First-principles data

MACE-MPA-0 (machine-learned potential) run on trigonal BaSi2 (P-3m1), -2.25% biaxial strain in the (11-20) plane, other dimensions held finished: strain energy = 10.13 meV atom⁻¹, average of the two in-plane principal stresses (tension taken as positive) = -3.003 GPa
DFT (PBEsol) run on perovskite LaLuO3, (001) biaxial strain, ε = +1% finished: min. optical phonon freq. at Γ (imag. as negative) = 72.88 cm⁻¹, mean high-frequency relative permittivity = 4.764, n∞ (orientational average) = 2.183
r2SCAN meta-GGA run on YLuV2O8 (I-4, #82) (remark: without LO-TO splitting) finished: maximum zone-center phonon frequency (no LO-TO splitting) = 845 cm⁻¹
r2SCAN meta-GGA run on YNiBi (P6_3/mmc, #194) (remark: without LO-TO splitting) finished: maximum zone-center phonon frequency (no LO-TO splitting) = 211 cm⁻¹
vdW-DF-C09 run on In3GaP3As (Pmm2) finished: computed electronic band gap = 0.42 eV
AFQMC run on B3 CaO finished: bulk modulus B = 77 GPa; vs measured: CaO (rocksalt, Fm-3m): bulk modulus = 114 GPa (adiabatic)
PET-OMAD-S (machine-learned potential) run on Nb5AlC2 (P-6m2, #187) finished: heat of formation = -0.43 eV/atom
r2SCAN+rVV10 run on TaRuCo (P63/mmc) finished: average DOS within approximately ±0.2 eV of the Fermi level = 0.594 states/eV per atom
DFT (PBEsol) run on Nb6RhNi (Pm-3, #200) finished: Poisson's ratio νH in the Hill approximation = 0.318, polycrystalline P-wave velocity = 5.952 km/s, transverse elastic wave velocity in the polycrystal = 3.076 km/s, θD from elastic constants = 404.4 K
SevenNet-l3i5 (machine-learned potential) run on Mn3FeNi2 (P4/mmm), -3% biaxial strain in the (110) plane (remark: doubtful: it relaxed to a cell whose proportions differ from the given one's by over 8%) finished: atomic volume = 11.1 Å³ per atom
optB86b-vdW run on Mg5In (P-62m) finished: heat of formation = -0.04 eV/atom
MACE-MPA-0 (machine-learned potential) run on Ta4W5 (P-3m1, #164) finished: atomic volume = 16.9 Å³ per atom